First-principles data

r2SCAN meta-GGA gives the C-C pair (CS–CS) in tungstenite (tungsten(IV) sulfide) [P6_3/mmc] (2H polytype, at the measured lattice, charge 0, D3h symmetry, local vibrational mode: the 2nd highest of 5, shared by the defect's C and C) a harmonic isotopic shift Δν of the doubly labelled ¹³C₂ defect relative to the ¹²C₂ defect of -26.4 cm⁻¹.

HSE06 on r2SCAN+rVV10 geometries predicts that (Ba, W)-codoped t-HfO2 (P42/nmc) with dopants on 6.25% and 6.25% of cation sites, respectively (σ = 0, single SQS configuration, Hf28Ba2W2O64) (remark: not checked against measurements; the tetragonal cell is distorted, and is tetragonal only on average) has a highest occupied level relative to that of the polar Pca2_1 phase, aligned at the anions of -0.19 eV and a conduction band edge relative to that of the polar Pca21 phase, with levels aligned at the anions of 0.33 eV.

ωB97M-V/SMD//B3LYP-D4 predicts that aqueous-phase rupture of the Si–O linkage by H2O in tin silicate modeled as the cluster SiF3-OSn(OH)3 (pure water, 3 explicit water molecules added, via the associative pathway) (remark: this method missed its lab check; the metal has fewer neighbors than in many solids, so may react far more easily than its film; the metal may hold too few waters; forms with a further bridge, which can be much lower, were left out) has an activation free energy at 25 °C (largest rise from the reactants or any earlier minimum) of 40.1 kJ/mol and a log10(k_Eyring/s⁻¹) per bond at 25 °C in pure water of 5.8.

ωB97M-V//ωB97X-D3(BJ) predicts that the gas-phase ion-pair formation e⁻ + SeCl(NMe2) → SeCl⁻ + NMe2⁺ (rearranged) + e⁻ (remark: not checked against measurements) has a thermochemical threshold at 0 K of 5.65 eV.

PBEsol on r2SCAN geometries gives Ta diffusion via vacancies in cubic RuTi [Pm-3m] (substitutional on the Ti site, paired with a Ti vacancy, chemical potentials limited by the elemental phases or spontaneous vacancy formation, competing compounds neglected) (remark: the same calculation in r2SCAN missed its lab check; diffusion in real samples may be far faster) an activation energy for diffusion including vacancy formation in the ruthenium-rich limit of 5.40 eV and an activation energy for diffusion including vacancy formation in the titanium-rich limit of 6.91 eV.

r2SCAN on r2SCAN+rVV10 geometries gives the reaction W-O + H2S → W-SH + H-O of one molecule with one W-O bond in WO3 in non-crystalline form (single 1.94 Å bond picked for low TS energy, attacked W 5-fold coordinated by O, leaving O 2-fold coordinated by W, bond angle at that O 105°) (remark: barely checked against measurements; a learned potential made the glass; other bonds change too; its cells are open ones, with large voids; probably about 0.2 eV too low, to judge by coupled cluster on molecules; the search is unsure in glasses with a metal; the attacked bond doesn't fully break; counted from a lower form of the glass) a TS energy (relative to the isolated molecule and bare glass) of 0.04 eV.

HSE06 hybrid DFT gives Cr replacing Al (CrAl) in AlN (aluminium nitride) (spin magnetic moments of 3 and 4 μB in charge states 0 and -1, respectively) an acceptor ionization energy (0/−1) of 3.59 eV and a (0/−1) defect level below the bottom of the conduction band of 2.00 eV.

TASK predicts that N on O's site near the interface of amorphous SiO2 on amorphous InGaZnO4 (1.3 Å into the amorphous InGaZnO4 from interface 1, at a site bonded to 1 Ga + 2 In) (remark: one site in one model; a metastable level in HSE06; the glass itself may hold the carrier; includes a wider rearrangement of the stack; a lower state of another sort isn't counted; not converged with the cell's size; an unsure charge correction; the same calculation in HSE06 missed its lab check) has a +5/+4 CTL referenced to the VBM of amorphous InGaZnO4 of 0.84 eV.